{"compound": "monoclinic CsTi₃F₉", "space_group": "C2/m", "method": "r²SCAN+U", "average Bader volume of Cs [Å3]": 35.8, "average Bader volume of Ti [Å3]": 8.8, "average Bader volume of F [Å3]": 15.5}
{"compound": "orthorhombic Cu₃VO₆", "space_group": "Cmc2₁", "method": "r2SCAN", "average Bader volume of Cu [Å3]": 10.6, "average Bader volume of V [Å3]": 7.7, "average Bader volume of O [Å3]": 14.2}
{"compound": "orthorhombic Eu₅V₃O₇S₆", "space_group": "Pmmn", "method": "r2SCAN", "average Bader volume of Eu [Å3]": 15.8, "average Bader volume of V [Å3]": 8.3, "average Bader volume of O [Å3]": 12.2, "average Bader volume of S [Å3]": 23.6}
{"compound": "orthorhombic RbCoPu₂S₄", "space_group": "Cmcm", "method": "r2SCAN", "average Bader volume of Rb [Å3]": 26.1, "average Bader volume of Co [Å3]": 13.4, "average Bader volume of Pu [Å3]": 20.8, "average Bader volume of S [Å3]": 28.7}
{"compound": "La2Rh3CuP4", "space_group": "P-4m2", "method": "r2SCAN", "average Bader volume of La [Å3]": 19.8, "average Bader volume of Rh [Å3]": 17.0, "average Bader volume of Cu [Å3]": 12.7, "average Bader volume of P [Å3]": 16.7}
{"compound": "monoclinic Sr₂CaBiO₆", "space_group": "P2₁/c", "method": "r2SCAN", "average Bader volume of Sr [Å3]": 17.1, "average Bader volume of Ca [Å3]": 11.3, "average Bader volume of Bi [Å3]": 12.2, "average Bader volume of O [Å3]": 15.6}
{"compound": "tetragonal Ba₂SrPd₂", "space_group": "P4/mbm", "method": "r2SCAN", "average Bader volume of Ba [Å3]": 30.7, "average Bader volume of Sr [Å3]": 31.4, "average Bader volume of Pd [Å3]": 36.6}
{"compound": "Zr2NiSb2", "space_group": "P63/mmc", "method": "r2SCAN", "average Bader volume of Zr [Å3]": 15.7, "average Bader volume of Ni [Å3]": 14.9, "average Bader volume of Sb [Å3]": 28.7}
{"compound": "rhombohedral NaTlSn₂I₆", "space_group": "R3", "method": "r²SCAN+rVV10", "average Bader volume of Na [Å3]": 10.5, "average Bader volume of Tl [Å3]": 33.7, "average Bader volume of Sn [Å3]": 25.2, "average Bader volume of I [Å3]": 52.2}
{"compound": "tetragonal ordered VW₀.₂Mo₀.₈", "space_group": "P4/mmm", "method": "r2SCAN", "average Bader volume of V [Å3]": 10.6, "average Bader volume of W [Å3]": 18.9, "average Bader volume of Mo [Å3]": 17.8}
{"compound": "rhombohedral Sc₄Ag₂ZnGa", "space_group": "R3̄m", "method": "r2SCAN", "average Bader volume of Sc [Å3]": 12.2, "average Bader volume of Ag [Å3]": 27.2, "average Bader volume of Zn [Å3]": 24.6, "average Bader volume of Ga [Å3]": 27.4}
{"compound": "Hf2CBi2", "space_group": "R-3m", "method": "r²SCAN+rVV10", "average Bader volume of Hf [Å3]": 14.0, "average Bader volume of C [Å3]": 14.6, "average Bader volume of Bi [Å3]": 33.7}
{"compound": "tetragonal NbCoGa₅", "space_group": "P4/mmm", "method": "r2SCAN", "average Bader volume of Nb [Å3]": 15.5, "average Bader volume of Co [Å3]": 13.1, "average Bader volume of Ga [Å3]": 15.5}
{"compound": "tetragonal AgMg₂GaS₄", "space_group": "I4̄2m", "method": "r2SCAN", "average Bader volume of Ag [Å3]": 22.8, "average Bader volume of Mg [Å3]": 6.3, "average Bader volume of Ga [Å3]": 12.4, "average Bader volume of S [Å3]": 32.2}
{"compound": "rhombohedral KAgSn₂I₆", "space_group": "R3", "method": "r²SCAN+rVV10", "average Bader volume of K [Å3]": 22.2, "average Bader volume of Ag [Å3]": 21.3, "average Bader volume of Sn [Å3]": 25.8, "average Bader volume of I [Å3]": 49.9}
{"compound": "Pd4SnSb", "space_group": "C2/m", "method": "r2SCAN", "average Bader volume of Pd [Å3]": 17.6, "average Bader volume of Sn [Å3]": 17.3, "average Bader volume of Sb [Å3]": 18.9}
{"compound": "Sr3Mg2Pd4", "space_group": "C2/m", "method": "r2SCAN", "average Bader volume of Sr [Å3]": 21.3, "average Bader volume of Mg [Å3]": 9.9, "average Bader volume of Pd [Å3]": 34.6}
{"compound": "monoclinic CoRh₂Te₆", "space_group": "C2/m", "method": "r²SCAN+rVV10", "average Bader volume of Co [Å3]": 12.2, "average Bader volume of Rh [Å3]": 17.7, "average Bader volume of Te [Å3]": 27.4}
{"compound": "orthorhombic Y₂NiAuGa₄", "space_group": "Amm2", "method": "r2SCAN", "average Bader volume of Y [Å3]": 15.3, "average Bader volume of Ni [Å3]": 16.9, "average Bader volume of Au [Å3]": 24.3, "average Bader volume of Ga [Å3]": 18.1}
{"compound": "triclinic C₂₀H₃₂Cl₂MnN₄O₁₂", "space_group": "P1̄", "method": "r²SCAN+rVV10", "average Bader volume of N [Å3]": 9.5, "average Bader volume of H [Å3]": 3.7, "average Bader volume of Mn [Å3]": 10.2, "average Bader volume of C [Å3]": 10.0, "average Bader volume of O [Å3]": 17.8, "average Bader volume of Cl [Å3]": 33.0}
{"compound": "monoclinic Ba₂AcSbO₆", "space_group": "C2/m", "method": "r2SCAN", "average Bader volume of Ba [Å3]": 24.2, "average Bader volume of Ac [Å3]": 20.5, "average Bader volume of Sb [Å3]": 9.0, "average Bader volume of O [Å3]": 15.0}
{"compound": "Ba2Sr6MnTi7O22", "space_group": "Cmm2", "method": "r²SCAN+U", "average Bader volume of Ba [Å3]": 20.9, "average Bader volume of Sr [Å3]": 16.0, "average Bader volume of Mn [Å3]": 13.6, "average Bader volume of Ti [Å3]": 8.0, "average Bader volume of O [Å3]": 12.8}
{"compound": "monoclinic Hf₂Nb₃Si₄", "space_group": "P2₁/c", "method": "r2SCAN", "average Bader volume of Hf [Å3]": 14.5, "average Bader volume of Nb [Å3]": 14.8, "average Bader volume of Si [Å3]": 18.6}
{"compound": "hexagonal manganese arsenide", "method": "r2SCAN", "average Bader volume of Mn [Å3]": 11.6, "average Bader volume of As [Å3]": 23.2}
{"compound": "orthorhombic ScAu₄Si₂", "space_group": "Cmmm", "method": "r2SCAN", "average Bader volume of Sc [Å3]": 12.2, "average Bader volume of Au [Å3]": 21.0, "average Bader volume of Si [Å3]": 13.6}
{"compound": "orthorhombic La₄IrPt₃", "space_group": "Pmm2", "method": "r2SCAN", "average Bader volume of La [Å3]": 21.5, "average Bader volume of Ir [Å3]": 28.1, "average Bader volume of Pt [Å3]": 28.4}
{"compound": "Mg4PtAg", "space_group": "C2/m", "method": "r2SCAN", "average Bader volume of Mg [Å3]": 7.2, "average Bader volume of Pt [Å3]": 42.8, "average Bader volume of Ag [Å3]": 37.9}
{"compound": "tetragonal K₂CoBr₅", "space_group": "I4mm", "method": "r²SCAN+U+rVV10", "average Bader volume of K [Å3]": 22.5, "average Bader volume of Co [Å3]": 12.2, "average Bader volume of Br [Å3]": 37.0}
{"compound": "monoclinic dilithium tetrachlorocuprate", "space_group": "C2/m", "method": "r²SCAN+U", "average Bader volume of Li [Å3]": 3.7, "average Bader volume of Cu [Å3]": 10.7, "average Bader volume of Cl [Å3]": 28.9}
{"compound": "monoclinic Y₅SnSe₅", "space_group": "C2/m", "method": "r²SCAN+rVV10", "average Bader volume of Y [Å3]": 15.9, "average Bader volume of Sn [Å3]": 39.0, "average Bader volume of Se [Å3]": 35.6}
{"compound": "triclinic C₁₃H₁₀N₂O₃", "space_group": "P1̄", "method": "r²SCAN+rVV10", "average Bader volume of C [Å3]": 9.9, "average Bader volume of H [Å3]": 5.5, "average Bader volume of O [Å3]": 15.2, "average Bader volume of N [Å3]": 17.2}
{"compound": "monoclinic C₁₈H₁₇ClFNOS", "space_group": "P2₁", "method": "r²SCAN+rVV10", "average Bader volume of C [Å3]": 9.7, "average Bader volume of H [Å3]": 6.4, "average Bader volume of O [Å3]": 19.4, "average Bader volume of N [Å3]": 13.2, "average Bader volume of S [Å3]": 26.0, "average Bader volume of Cl [Å3]": 28.3}